Simulation summary

| formula | space group | method | remark | mixing energy relative to YRu2AsP and YFe2AsP in the I4mm structure [meV/atom] |
|---|---|---|---|---|
| As2 Fe1 P2 Ru3 Y2 | C2 | DFT (LDA) | doubtful: it includes the strain energy of another functional's geometry | 17.86 |
| As1 Fe1 P1 Ru1 Y1 | C2 | DFT (LDA) | doubtful: it includes the strain energy of another functional's geometry | 41.77 |